Formula & Space group & Case & Method & Remark & Highest Γ-point phonon frequency [cm-1] \\
\hline
Fe$_{2}$B & C2/m & - & SevenNet-0 (machine-learned potential) & without LO-TO splitting & 615 \\
MgZrIrIn & F-43m & - & DFT (PBEsol) & without LO-TO splitting & 295 \\
BaSb2Al2O7 & R32 & - & DFT (PBEsol) & without LO-TO splitting & 971 \\
Ti2Co3Al & Cmmm & - & r2SCAN meta-GGA & without LO-TO splitting & 348 \\
ZrSiC$_{2}$ & P6$_{3}$mc & - & PET-OMAD-S+D3(BJ) (machine-learned potential) & without LO-TO splitting & 833 \\
CuAuIn & Imma & - & HSE06 hybrid DFT & without LO-TO splitting & 212 \\
Sc$_{3}$Bi$_{2}$Se & Immm & - & HSEsol & without LO-TO splitting & 235 \\
orthorhombic LaGaO3 & Pnma & +1.2% shear strain between [100] and [010] & r2SCAN meta-GGA & without LO-TO splitting & 709 \\
Zn$_{2}$SnGeN$_{4}$ & I$\bar{4}$ & - & r2SCAN meta-GGA & without LO-TO splitting & 720 \\
LuScTe & P4/nmm & - & DFT (PBEsol) & without LO-TO splitting & 284 \\
AlGeSb & R$\bar{3}$m & - & DFT (PBEsol) & without LO-TO splitting & 374 \\
CdHg$_{2}$ZnTe$_{4}$ & P$\bar{4}$m2 & - & GAM & without LO-TO splitting & 146 \\
La$_{3}$As$_{2}$S & Immm & - & SevenNet-0 (machine-learned potential) & without LO-TO splitting & 192 \\
AgIr7 & P4/mmm & -1% biaxial strain in the (110) plane & r2SCAN meta-GGA & without LO-TO splitting & 211 \\
Si$_{4}$S$_{7}$O & P1 & in the Ge$_{4}$S$_{7}$O lattice & MACE-MPA-0 (machine-learned potential) & without LO-TO splitting & 897 \\
HfRu$_{2}$P$_{2}$ & I4/mmm & - & DFT (PBEsol) & without LO-TO splitting & 558 \\